With WC, we obtain for rhombohedral Li2Co3VO8 (R-3m, rhombohedral) (remark: doubtful: it includes the strain energy of another functional's geometry) a formation energy of -1.66 eV per atom.